Computed values

formula	space group	system	theory	ionization energy [eV]
CsFe2As2	I4/mmm	(0 0 1) surface	DFT-r2SCAN	1.0
Ba4P2O	Pbca	(100) surface	r2SCAN+rVV10	2.3